Computed values

| Crystal | Space group | Method | Remark | Surface energy γ [J m-2] |
|---|---|---|---|---|
| BaO3Zn2(100) surface | Cmc2_1 | GGA-PBEsol | - | 0.77 |
| AsNiO3(-111) surface | P1 | r2SCAN+U | may be polar | 0.80 |
| Cu4LaY5(121) surface | P4/m | r²SCAN | - | 1.08 |
| C6F6N4O2(10-2) surface | P2_1/c | r2SCAN+rVV10 | - | 0.13 |
| GeTeZr2(01-15) surface | R3m | r2SCAN+rVV10 | - | 1.17 |
| GeHf2(321) surface | I4/mcm | r²SCAN | - | 2.28 |
| AsCuHfSi(001) surface | P4/nmm | GGA-PBEsol | - | 1.51 |
| BBeMo2(015) surface | Amm2 | r²SCAN | - | 3.58 |